Computed values

bare Mo(110) surface, surface Mo atom (bonded to 10 Mo, and to F and C of the adsorbate; level with the adsorbate-free surface's top heavy atom; one of 2 alike) beside intact adsorbed CF2, surface coverage 0.89 nm⁻²
functional: r2SCAN+rVV10
remark: at best metastable, as a reacted form is lower
Mo-Mo bond length (min): 2.67 Å
d$_{max}$(Mo–Mo): 3.15 Å
d(Mo–F_ads): 2.39 Å
d(Mo–C_ads): 2.41 Å